DFT results

Pd5TlAs in P4/mmm, (111)-oriented surface
functional: r²SCAN
vacuum work function: 4.65 eV